{"formula": "BaPdBi2O6", "sg": "R3, No. 146", "xc": "r2SCAN", "E_f [eV/atom]": -1.36}
{"formula": "NaTlAg2Te2", "sg": "P-3m1, No. 164", "xc": "WC", "E_f [eV/atom]": -0.32}
{"formula": "LuSbO4", "sg": "Cmmm, No. 65", "case": "with the lattice vectors of ScSbO4", "xc": "r2SCAN", "calculated minimum direct band gap [eV]": 2.499}
{"formula": "CaSn3O4", "sg": "P-62c, No. 190", "xc": "PBEsol+D3(BJ)", "remark": "doubtful: it includes the strain energy of another functional's geometry", "E_f [eV/atom]": -1.77}
{"formula": "chalcopyrite AuInTe2", "xc": "PBEsol", "remark": "doubtful", "κph ∥ c at 300 K [W/(m K)]": 0.613}
{"formula": "MgCd2ZnS4", "sg": "R3m", "xc": "HSE03", "me* [m0]": 0.19}
{"formula": "Mg3AsClI2", "sg": "Pm", "xc": "LDA", "me* [m0]": 0.24}
{"formula": "Mg2LuNbO6", "sg": "R3, No. 146", "xc": "SevenNet-0 (machine-learned potential)", "remark": "without LO-TO splitting", "top zone-centre optical mode [cm^-1]": 719}
{"formula": "BaSrAu4Ag2Zn4", "sg": "C2/m", "case": "at 3 GPa", "xc": "PBEsol", "volume per atom [Å^3/atom]": 19.9}
{"formula": "Cd5STe3Se", "sg": "P1", "xc": "HSE06", "calculated band gap [eV]": 1.46}
{"formula": "NaAlSnTeSe3", "sg": "P1, No. 1", "xc": "AM05", "volume per atom [Å^3/atom]": 31.7}
{"formula": "ZrPt2S2Se4", "sg": "P3m1, No. 156", "case": "+4.5% [11-20]/[1-100] shear strain", "xc": "r²SCAN+D3(BJ)", "remark": "without LO-TO splitting", "top zone-centre optical mode [cm^-1]": 326}
{"formula": "MgPbHg2S4", "sg": "Cm", "xc": "HSE06", "volume per atom [Å^3/atom]": 27.0}
{"formula": "Pt5InGe", "sg": "P4/mmm, No. 123", "xc": "r2SCAN", "volume per atom [Å^3/atom]": 16.3}
{"formula": "TaNbV2C2", "sg": "P3m1, No. 156", "xc": "LDA", "remark": "doubtful: it includes the strain energy of another functional's geometry", "E_f [eV/atom]": -0.51}
{"formula": "Hf2NiGa", "sg": "P4/mmm", "xc": "LDA", "density of states N(E) averaged over approximately EF ± 0.2 eV [states/eV per atom]": 0.807, "avg. Fermi velocity vF [10⁵ m/s]": 3.324}
{"formula": "Zn2BiSbO6", "sg": "R-3, No. 148", "xc": "HSE06", "remark": "doubtful: two programs disagree under PBEsol", "lowest q = 0 optical phonon frequency ν_opt (minus sign if imaginary) [cm^-1]": -41.90}
{"formula": "Pt2ZnCu5", "sg": "I4/mmm, No. 139", "xc": "SOGGA", "E_f [eV/atom]": -0.22}
{"formula": "YSc6InN8", "sg": "Cmmm, No. 65", "xc": "BEEF-vdW", "me* [m0]": 0.28}
{"formula": "InCrO2", "sg": "R-3m, No. 166", "case": "(11-20) in-plane biaxial strain of +1%", "xc": "r2SCAN", "lowest q = 0 optical phonon frequency ν_opt (minus sign if imaginary) [cm^-1]": 68.53}
{"formula": "ordered Mg0.8Zn0.2Se", "sg": "R-3m, No. 166", "xc": "r2SCAN", "E_f [eV/atom]": -1.27}
{"formula": "ordered Ta0.5Nb0.5Cr2", "sg": "F-43m, No. 216", "case": "with the lattice vectors of HfNbCr4", "xc": "PBEsol", "density of states N(E) averaged over approximately EF ± 0.2 eV [states/eV per atom]": 1.106}
{"formula": "akimotoite (MgSiO3)", "sg": "R-3", "experiment": "formation enthalpy -1509 kJ/mol (akimotoite, 298 K)", "xc": "SCAN+rVV10", "E_f [eV/atom]": -3.10}
{"formula": "Hf3ScTi4Sb4", "sg": "I4mm", "xc": "PBEsol", "lowest q = 0 optical phonon frequency ν_opt (minus sign if imaginary) [cm^-1]": 64.51}